First-principles data

ZrRhSb in F-43m, N on Sb's site by r²SCAN with HSE06 band edges → transition level above valence band (0/-1) 0.57 eV, transition level below conduction band (0/-1) 0.97 eV, transition level above valence band (-1/-2) 0.79 eV, transition level below conduction band (-1/-2) 0.75 eV, transition level above valence band (-2/-3) 1.04 eV, transition level below conduction band (-2/-3) 0.49 eV
As2 S2 Se1(101) surface in P2₁/c, #14, terminated by half a plane of As₂S₂, with AsSeS beneath, from the bulk band edges by HSE06 → electron affinity 4.09 eV
KTaP2O6(P2O7) in P212121, interstitial K by HSE06 (remark: further charges may be stable) → transition level above valence band (+1/0) 4.78 eV, transition level below conduction band (+1/0) 0.65 eV
Ca6 O8 Sn1 in Fm3̄m, #225, Sn interstitial (Snᵢ) by r²SCAN with HSE06 band edges → unpaired electrons (charge +4) 0.00, unpaired electrons (charge +2) 0.00, unpaired electrons (charge 0) 0.00, unpaired electrons (charge -1) 1
Na₂MgSi₅O₁₂ clinopyroxene, missing Na atom (VNa), site 2e at 0 0.05 0.25, in the growth that favours it most by r²SCAN with HSE06 band edges (remark: further charges may be stable) → formation energy with Fermi level at valence band top (charge 0) 1.82 eV, formation energy with Fermi level at valence band top (charge -1) 3.62 eV
O10 Sc2 Se3 in P2₁/c, #14, F substituting for O (FO), site 4e at 0.23 0.53 0.48 by r²SCAN with HSE06 band edges → unpaired electrons (charge +1) 0.00, unpaired electrons (charge 0) 1, unpaired electrons (charge -1) 0.00
Ga1 In1 O4 Zn1 in P2/m, #10, Li–W complex (LiZn–WIn), an ordered alloy by HSE06 (remark: W_In(+3) may not be converged) → binding energy (positive if they attract) (Li_Zn(-1) + W_In(+3) → Li_Zn–W_In(+2)) 1.04 eV
As4 Ba3 Si2 in C2/c, #15, Se substituting for As (SeAs), site 8f at 0.24 0.43 0.25 by r²SCAN+rVV10 with HSE06 band edges → transition level above valence band (+1/0) 1.31 eV, transition level below conduction band (+1/0) 0.02 eV
Cr1 O9 V3(100) surface in C2/c, #15, terminated by half a plane of Cr, with O beneath, from the bulk band edges by r²SCAN+U → ionization energy 7.00 eV
Bi1 C1 O3 in R3̄m, #166 by r²SCAN+rVV10 → energy of formation -1.35 eV/atom
Sc6TeO12 in R-3, Te vacancy by HSE06 (remark: further charges may be stable) → transition level above valence band (0/-2) 2.30 eV, transition level below conduction band (0/-2) 3.10 eV, transition level above valence band (-2/-6) 2.92 eV, transition level below conduction band (-2/-6) 2.48 eV
Bi14Mo5O36 in C2, (100) surface, ending in O over Bi, O and MoO2, from the bulk band edges by HSE06 → electron affinity 3.47 eV